DFT results

ZrSn$_3$O$_8$ (zirconium tin oxide) (I$\bar{4}$2m, No. 121); GGA-PBEsol (remark: doubtful: the cell and its end members may not have kept one structure); energy of mixing from ZrO2 and SnO2 in the P42/nmc structure -5.383 meV/atom